Within r2SCAN on HSE06 geometries, interstitial N in wurtzite GaN (space group P63mc) (charge +1, spin 1, about Cs symmetry, nucleus: Ga with 4 N at 1.90 to 1.96 Å, 1.96 Å from the atom with the most spin, mean of 3 alike) is found to have a nuclear quadrupole coupling constant (NQCC) of gallium-69 of 45.0 MHz and a spin density integrated over the atom's Voronoi cell of 0.033 electrons.